Crystal; Space group; System; Theory; Remark; Result
AgCuHgSiS4; #82; -; PET-OMAD-S+D3(BJ) (machine-learned potential); -; "elastic constant C44 25.97 GPa; Poisson's ratio (Hill average) 0.380; longitudinal speed of sound in a polycrystal 4.410 km/s; transverse speed of sound in a polycrystal 1.941 km/s; elastic Debye temperature 242.3 K"
LiLuNiGe; #216; in the LiLuNiSi lattice; DFT (LDA); -; mean electron effective mass 0.61 m_e
Bi7SbSe12; #6; in the Bi7SbS12 lattice; HSE06+D3(BJ); -; calculated band gap 1.22 eV
InAuAs2; #12; under biaxial strain of +0.8% in the (001) plane; DFT-r2SCAN; -; volume 22.6 Å³/atom
Sc5Co; #12; -; DFT-PBEsol; -; volume 20.6 Å³/atom
Hf5ZrO3; #146; -; DFT-PBEsol; -; formation energy -1.79 eV/atom
C22H12Se2; P1; -; HSE06+D3(BJ); -; calculated band gap 1.82 eV
Ga3Al2P2Sb3; I-4m2; -; SevenNet-l3i5 (machine-learned potential); -; formation energy -0.25 eV/atom
Nb2TiVO8; #65; -; DFT-PBEsol; -; "density of states within about 0.4 eV of the Fermi level 0.457 states/eV per atom; spin polarisation near the Fermi level 55.17 %; largest spin moment on one atom 1.430 μB"
Hf2ZrScNb4; #8; -; TM; doubtful: it includes the strain energy of another functional's geometry; energy relative to the Cmm2 order with 0% unlike pairs 7.378 meV/atom
Pb5SnSe6; P-3m1; -; B3LYP; -; calculated smallest direct gap 1.061 eV
palmierite-type Ba3Nb2O8; -; at 3 GPa; DFT-HSE06; -; calculated smallest direct gap 6.401 eV
TiS2; -; sheet, +3% biaxial strain in its plane; GFN1-xTB (tight binding); -; "energy relative to the unstrained cell 11.16 meV/atom; mean in-plane stress, positive in tension 1.581 N/m"
lithium metasilicate (Li2SiO3); #36; -; AM05; -; calculated smallest direct gap 5.483 eV
Cu6PbWSe8; F-43m; -; DFT-HSE06; -; volume 23.4 Å³/atom
InGa2AlP2N2; P2; -2% uniaxial strain along [010]; DFT-PBEsol; -; "density of states within about 0.2 eV of the Fermi level 0.064 states/eV per atom; energy relative to the unstrained cell 1.745 meV/atom; uniaxial stress, positive in tension -1.659 GPa"
Zr2TiSi2; P4/mbm; -; DFT-PBEsol; -; density of states within about 0.2 eV of the Fermi level 0.994 states/eV per atom
Cr9Ir; #12; -; PET-OMat-S (machine-learned potential); -; volume 11.9 Å³/atom
manganese(II) perrhenate (MnRe2O8); #164; under biaxial strain of +1% in the (0001) plane; r2SCAN+rVV10; not the ground state; "largest spin moment on one atom 4.296 μB; energy relative to the unstrained cell 0.505 meV/atom; mean in-plane stress, positive in tension 0.528 GPa"
Nb5Co; #65; -; DFT-PBEsol; -; calculated band gap 0.00 eV
CoCrRhSe4; #8; 120° spiral spin structure; DFT-PBEsol; -; mean distance to the nearest neighbour 2.398 Å
CuIn4MnSe8; #160; -; DFT-HSE06; -; formation energy -0.61 eV/atom
RbCdCl2Br; #123; ε_[001] = +1%, uniaxial; DFT-PBEsol; -; volume 29.3 Å³/atom
C18H12ClN3O3; P-1; at 2 GPa; r2SCAN+D3(BJ); without LO-TO splitting; highest zone-center phonon frequency 3301 cm-1